Calculated properties

Formula, Space group, System, Functional, Result
YSc5S6, C2/m, -, r2SCAN+SOC, V/N 18.3 A^3/atom
Au4CuGa2, Pbam, "(110) surface, 10.9 Å thick", r2SCAN meta-GGA, γ_surf 0.80 J/m²